Compound; Case; Method; Remark; Isotropic ¹⁷O hyperfine constant a_iso [MHz]; Principal value of A(¹⁷O) with the smallest magnitude [MHz]; ¹⁷O hyperfine coupling Ayy (intermediate-magnitude principal value) [MHz]; Largest-magnitude principal value of the ¹⁷O hyperfine tensor [MHz]
a-InGaZnO4 obtained at a quenching rate of 3 K ps⁻¹; "O atom (neighbours Zn at 2.04 Å (which has 4 O), Zn at 2.07 Å (5 O), In at 2.13 Å (5 O), In at 2.13 Å (6 O); 2.55 Å from the defect) at interstitial H (charge 0; as H on metal; nearest metals Zn at 1.7 Å, In at 2.4 Å, Ga at 2.5 Å, Ga at 2.6 Å and In at 3.0 Å)"; LAK on r²SCAN geometries; "a learned potential made the glass; this form is never the stable one in HSE06"; -17.9; -9.1; -9.3; -35.4